At the r²SCAN+rVV10 level, a single Cu adatom on the Al(110) surface shows a distance to the nearest Al atom (at the easiest hop's saddle) of 2.35 Å, a height above the clean surface's outermost atom (at the easiest hop's saddle) of 0.80 Å, a Bader charge (at the easiest hop's saddle) of -1.48 e and a magnitude of its Hirshfeld spin moment (at the easiest hop's saddle) of 0.00 μB.

According to r²SCAN+rVV10, a single Cu adatom on a coherently strained Al bilayer on a substrate of Ru(0001) (remark: the adatom is metastable, as it's lower once it enters or rearranges the surface; the added element's arrangement is assumed) has a distance to the nearest Al atom (at its lowest site) of 2.36 Å, a height above the clean surface's outermost atom (at its lowest site) of 1.69 Å and a magnitude of its Hirshfeld spin moment (at its lowest site) of 0.00 μB.